{"compound": "α-GaN", "system": "F atom occupying a N lattice site complexed with a F atom occupying a N lattice site (F_N–F_N), charge +1, spin 1/2, about C1 symmetry, nucleus: Ga with 1 F at 1.88 Å, 2 N at 1.92 to 1.93 Å and 1 Ga at 2.51 Å, 3.19 Å from the atom with the most spin", "method": "r2SCAN on HSE06 geometries", "remark": "this charge is never the stable one; the isotropic part lacks core polarization; in a test radical the isotropic part was over 25% off the all-electron value", "⁶⁹Ga isotropic hyperfine coupling [MHz]": 1111, "dipolar hyperfine coupling T(⁶⁹Ga) (A∥ = A_iso + 2T) [MHz]": 47.0}